Simulation summary

* BaInAlF6 in P3m1: DFT-r2SCAN electron Frohlich coupling 6.43, hole Frohlich coupling 9.49, mean longitudinal polar phonon 36 meV